According to r2SCAN, recoil-free γ-ray resonance absorption by osmium-189 in Th2OsPt3Si4 [P-4m2, no. 115] has an isomer shift against a source of ¹⁸⁹Ir (Os) of 0.36 mm/s.

According to r2SCAN, the 189Os Mössbauer spectrum of CsRb3Os2O8 [P-3m1] has an isomer shift against a source of ¹⁸⁹Ir (Os) of -1.57 mm/s.